MgHfN₂ (space group I4₁/amd) by r2SCAN+rVV10 => volumetric mass density 8.65 g/cm^3, decomposition energy (negative if stable) -158 meV/atom, cohesive energy (E_coh) 6.27 eV/atom
Ca₃SnS₄ (space group I4₁32) by r2SCAN+rVV10 => volumetric mass density 3.26 g/cm^3, decomposition energy (negative if stable) 49 meV/atom, cohesive energy (E_coh) 4.74 eV/atom